First-principles data

Al2Se3 (space group P2/m, no. 10) | r²SCAN+rVV10 | enthalpy of formation -0.93 eV/atom [experiment: Al2Se3 (monoclinic, Cc): formation enthalpy -566.9 kJ/mol, or -1.175 eV/atom (298.15 K)]
cubic SrVO3 (space group Pm-3m, no. 221) | r²SCAN+rVV10 | enthalpy of formation -3.11 eV/atom
tetragonal FeV2O4 | r²SCAN | enthalpy of formation -2.31 eV/atom
Sc2Ti2O7 (space group C2/m) | HSE06 | enthalpy of formation -3.46 eV/atom
Si2Se3 (space group C2/m, no. 12) | r²SCAN+rVV10 | enthalpy of formation -0.45 eV/atom
Cu2ZnSiSeS3 (space group Cm, no. 8) | r²SCAN | enthalpy of formation -0.62 eV/atom
CoGeS4 (space group P1, no. 1) | r²SCAN+rVV10 | enthalpy of formation -0.36 eV/atom
MoSiO5 (space group P4/n, no. 85) | r²SCAN+rVV10 | enthalpy of formation -2.48 eV/atom
CeTm2O4 (space group R-3m) | r²SCAN+U | enthalpy of formation -3.78 eV/atom
YIrB (space group I41md, no. 109) | r²SCAN | enthalpy of formation -0.74 eV/atom
YCoHfN3 (space group Pmmn, no. 59) | r²SCAN | enthalpy of formation -1.22 eV/atom
CdI2-type SiS2 | vdW-DF-cx | enthalpy of formation -0.65 eV/atom [experiment: SiS2 (Ibam): formation enthalpy -250.6 kJ/mol (298 K)]
HfTi2N4 (space group Cmcm, no. 63) | r²SCAN | enthalpy of formation -1.74 eV/atom
ordered InAs0.2P0.8 (space group I-4, no. 82) | r²SCAN+rVV10 | enthalpy of formation -0.35 eV/atom
ThGaAl (space group P-6m2, no. 187) | r²SCAN | enthalpy of formation -0.65 eV/atom
Th2MnAl3 (space group P63/mmc, no. 194) | r²SCAN | enthalpy of formation -0.39 eV/atom